Computed values

Within HSE06 + SOC, electrons as charge carriers in Mg(NO$_3$)$_2$ (#205) (remark: The electrons are so heavy that they may hop rather than move in bands, which the calculation assumes) is found to have a Seebeck coefficient at 900 K and a carrier concentration of 1e+18 cm⁻³ of -898 uV/K, a Seebeck coefficient at 900 K and a carrier concentration of 1e+19 cm⁻³ of -700 uV/K, a Seebeck coefficient at 900 K and a carrier concentration of 1e+20 cm⁻³ of -501 uV/K and a Seebeck coefficient at 900 K and a carrier concentration of 1e+21 cm⁻³ of -302 uV/K.

Within HSE06 + SOC, electrons as charge carriers in NbO$_2$ (#88) is found to have a Seebeck coefficient at 300 K and a carrier concentration of 1e+18 cm⁻³ of -542 uV/K, a Seebeck coefficient at 300 K and a carrier concentration of 1e+19 cm⁻³ of -347 uV/K, a Seebeck coefficient at 300 K and a carrier concentration of 1e+20 cm⁻³ of -176 uV/K and a Seebeck coefficient at 300 K and a carrier concentration of 1e+21 cm⁻³ of -60 uV/K.